Calculated properties

compound	space group	case	expt.	functional	result
TiO2	P6222	+3% shear strain between [1-100] and [11-20]	unstrained TiO2 (anatase, I41/amd): smallest direct gap 3.5 eV	HSE06	calculated lowest direct bandgap 5.154 eV
4H-SiC	P63mc	+3% biaxial strain in the (0001) plane	unstrained SiC (cubic, F-43m): smallest direct gap 6.0 eV (300 K)	HSE06@PBE	calculated lowest direct bandgap 4.236 eV
WSe<sub>2</sub>	-	free-standing 2D crystal	-	HSE06@PBE	calculated lowest direct bandgap 2.056 eV
ordered In<sub>0.5</sub>Al<sub>0.5</sub>N	P3m1, #156	-	In0.5Al0.5N (alloy, wurtzite, P63mc): optical gap 2.56 eV (film, sputtered on sapphire, degenerate n-type 10^20-10^21 cm-3, Burstein-Moss shifted)	LDA	calculated lowest direct bandgap 0.885 eV
Ge<sub>2</sub>N<sub>2</sub>O	Cmc2<sub>1</sub>, #36	+1% (001) biaxial strain, out-of-plane dimension fixed	-	PBE0@PBE	calculated lowest direct bandgap 4.965 eV
HfOS	P2<sub>1</sub>3, #198	-	-	GLLB-SC	calculated lowest direct bandgap 5.461 eV
LiHF<sub>2</sub>	R-3m, #166	-	-	HSE06@PBE	calculated lowest direct bandgap 10.57 eV
ordered ZrBr<sub>2.5</sub>Cl<sub>1.5</sub>	P1, #1	-1.2% isotropic strain within the (010) plane	-	PBE+D3(BJ)	calculated lowest direct bandgap 2.779 eV
MoWSe<sub>2</sub>Te<sub>2</sub>	P3m1, #156	-	-	LDA	calculated lowest direct bandgap 1.181 eV
cubic perovskite TiBaO<sub>3</sub>	-	-3% isotropic strain within the (111) plane	unstrained TiBaO3 (Pm-3m): band gap 3.41 eV (thermal gap from high-temperature equilibrium conductivity (above 600 C), conductivity minimum vs PO2)	HSE06	calculated lowest direct bandgap 3.026 eV
NiPSe<sub>3</sub>	R3, #146	-	NiPSe3 (C2/m): optical gap 1.2 eV	HSE06	calculated lowest direct bandgap 2.493 eV; maximum spin magnetic moment on a single atom 1.444 Bohr magnetons
BaSc2HfO6	R32	on the lattice of BaSc2TiO6	-	PBE	calculated lowest direct bandgap 2.945 eV
AlScO<sub>3</sub>	C2/c, #15	-	-	GW (G0W0 from PBEsol)	calculated lowest direct bandgap 6.433 eV
Al<sub>2</sub>Te<sub>3</sub>	Cc, #9	-	Al2Te3 (hexagonal, P63mc): band gap 2.3 eV	GW (G0W0 from PBE)	calculated lowest direct bandgap 2.231 eV
SnGe<sub>2</sub>SiO<sub>8</sub>	Cmmm, #65	uniaxial strain ε = -1.5% along [100]	-	HSE06@PBE	calculated lowest direct bandgap 3.763 eV
ScInGaN3	P3m1	-	-	GW (G0W0 from PBEsol)	calculated lowest direct bandgap 2.620 eV